Simulation summary

formula; symmetry; system; method; remark; result
AuAsTe₄; C2/m; -1.5% [100] uniaxial strain; WC; -; "density of states N(E) averaged over approximately E_F ± 0.2 eV 0.482 states/eV per atom; E_strained − E_unstrained 0.740 meV/atom; uniaxial stress (tension positive) -0.623 GPa"
Mo₂PtNi; Pmm2; -; HSE12s; -; "density of states N(E) averaged over approximately E_F ± 0.2 eV 0.517 states/eV per atom; ⟨v_F⟩ 4.886 10⁵ m/s"
TaAgPtZn; I4̄m2; -; r²SCAN; -; "density of states N(E) averaged over approximately E_F ± 0.2 eV 0.277 states/eV per atom; ⟨v_F⟩ 2.989 10⁵ m/s"
AlB₃As₄; R3m; at the lattice parameters of AlB₃P₄; HSE06; -; density of states N(E) averaged over approximately E_F ± 0.2 eV 0.050 states/eV per atom
ScZrP; P4/nmm; -; WC; -; density of states N(E) averaged over approximately E_F ± 0.2 eV 0.922 states/eV per atom
Ta₂VPt; P4/mmm; -; HSE06; -; "density of states N(E) averaged over approximately E_F ± 0.2 eV 0.658 states/eV per atom; ⟨v_F⟩ 4.742 10⁵ m/s"
CuAl2-type Ta₂Ni; -; under biaxial strain of +2% in the (100) plane; r²SCAN; -; "density of states N(E) averaged over approximately E_F ± 0.2 eV 0.864 states/eV per atom; E_strained − E_unstrained 13.60 meV/atom; direction-averaged in-plane stress σ_ip (positive for tension) 6.847 GPa"
Y₃CoAl₃Sn₂; P6̄2m; -; HSE12s; -; "density of states N(E) averaged over approximately E_F ± 0.2 eV 0.206 states/eV per atom; Voigt–Reuss–Hill shear modulus 61.94 GPa; aggregate Young's modulus Y (VRH) 149.3 GPa; C11 142.5 GPa; C12 48.72 GPa; C13 52.88 GPa"
Ag₂GaAl₂; P3̄m1; at the lattice parameters of Pd₂GaAl₂; r²SCAN; -; "density of states N(E) averaged over approximately E_F ± 0.2 eV 0.264 states/eV per atom; intraband plasma frequency ω_p (isotropic average) 6.612 eV; Drude ħω_p (ab-plane component) 7.066 eV; free-carrier plasma energy in the c direction 5.594 eV; ⟨ρλ⟩ (orientational average) 12.47 10⁻¹⁶ Ω m²; basal-plane resistivity scaling figure of merit (ρ_0λ) 11.14 10⁻¹⁶ Ω m²"
SrMgZn4; P6/mmm; -; PBEsol+D3; -; density of states N(E) averaged over approximately E_F ± 0.2 eV 0.411 states/eV per atom
Sn₂GeSi; Fmm2; under biaxial strain of -1.5% in the (100) plane; r²SCAN; -; "density of states N(E) averaged over approximately E_F ± 0.2 eV 0.077 states/eV per atom; E_strained − E_unstrained 4.440 meV/atom; direction-averaged in-plane stress σ_ip (positive for tension) -1.549 GPa"
TiSnSe₂Te₂; C2/m; -; MS0; -; density of states N(E) averaged over approximately E_F ± 0.2 eV 0.422 states/eV per atom
FeRh3Al2; P4/mmm; +3% uniaxial strain along [100], other dimensions held; HSE06; -; "density of states N(E) averaged over approximately E_F ± 0.2 eV 0.205 states/eV per atom; electron spin polarization in an energy window around E_F -16.82 %; maximum site-projected spin moment 3.686 μ_B; E_strained − E_unstrained 7.730 meV/atom; uniaxial stress (tension positive) 8.489 GPa"
Mo₃Ni₂; C2/m; -; r²SCAN; -; density of states N(E) averaged over approximately E_F ± 0.2 eV 0.505 states/eV per atom
Nb₄Au₃; P6/mmm; -; AM05; doubtful; density of states N(E) averaged over approximately E_F ± 0.2 eV 0.984 states/eV per atom
Ag₃BiSe₄; C2/m; -; PBEsol; -; density of states N(E) averaged over approximately E_F ± 0.2 eV 0.383 states/eV per atom
InAuSb₂; Cmmm; -; TM; -; density of states N(E) averaged over approximately E_F ± 0.2 eV 0.508 states/eV per atom
VPtGa₂; P4/mmm; -; PBEsol; -; "density of states N(E) averaged over approximately E_F ± 0.2 eV 0.656 states/eV per atom; ⟨v_F⟩ 3.421 10⁵ m/s; Voigt–Reuss–Hill shear modulus 49.82 GPa; aggregate Young's modulus Y (VRH) 136.8 GPa; C11 317.9 GPa; C12 65.69 GPa"
LaYRhNi; Amm2; -; PBEsol; -; "density of states N(E) averaged over approximately E_F ± 0.2 eV 0.640 states/eV per atom; ⟨v_F⟩ 4.090 10⁵ m/s; Voigt–Reuss–Hill shear modulus 20.84 GPa; aggregate Young's modulus Y (VRH) 57.65 GPa; intraband plasma frequency ω_p (isotropic average) 4.045 eV; ⟨ρλ⟩ (orientational average) 13.90 10⁻¹⁶ Ω m²"
Hf₃Se₄Te₂; C2/m; under biaxial strain of -1.5% in the (100) plane; r²SCAN+D3(BJ); -; "density of states N(E) averaged over approximately E_F ± 0.2 eV 0.064 states/eV per atom; E_strained − E_unstrained 3.110 meV/atom; direction-averaged in-plane stress σ_ip (positive for tension) -1.181 GPa"
Fe2C; I4/mcm; on the lattice of Fe2B; SOGGA; -; "density of states N(E) averaged over approximately E_F ± 0.2 eV 0.798 states/eV per atom; electron spin polarization in an energy window around E_F -24.23 %; maximum site-projected spin moment 1.849 μ_B"
MgHfCoGa; F4̄3m; -; PBEsol; -; "density of states N(E) averaged over approximately E_F ± 0.2 eV 0.607 states/eV per atom; ⟨v_F⟩ 3.017 10⁵ m/s; Voigt–Reuss–Hill shear modulus 47.66 GPa; aggregate Young's modulus Y (VRH) 126.5 GPa; C11 155.3 GPa; C12 105.2 GPa"
InGaSe₂; C2/c; at the lattice parameters of InGaS₂; PBEsol; -; density of states N(E) averaged over approximately E_F ± 0.2 eV 0.072 states/eV per atom
VS2; R-3m; -0.8% biaxial strain in the (0001) plane; TM; -; "density of states N(E) averaged over approximately E_F ± 0.2 eV 0.499 states/eV per atom; ⟨v_F⟩ 3.674 10⁵ m/s; electron spin polarization in an energy window around E_F 3.80 %; maximum site-projected spin moment 0.521 μ_B"